Simulation summary

Crystal & Space group & Case & Functional & Remark & Anisotropic ¹⁹⁵Pt hyperfine coupling constant b (A∥ = a + 2b) [MHz] \\
\hline
wurtzite gallium mononitride & - & Pt interstitial defect, charge +3, spin 1/2, about C1 symmetry, nucleus: Pt with 6 N at 2.05 to 2.40 Å and 4 Ga at 2.40 to 2.71 Å, part of the defect and with the most spin & PBEsol on HSE06 geometries & transition-metal guests' couplings missed their lab check; this charge is never the stable one; the orbital term is left out, and may be large & 169 \\
hafnium zirconate & Pc, no. 7 & Hf-site Pt, polar orthorhombic phase, Hf and Zr in alternate (001) planes, charge +1, spin 1/2, about C1 symmetry, nucleus: Pt with 6 O at 1.92 to 2.06 Å, part of the defect, 1.92 Å from the atom with the most spin & PBEsol on HSE06 geometries & transition-metal guests' couplings missed their lab check; the orbital term is left out, and may be large & -157 \\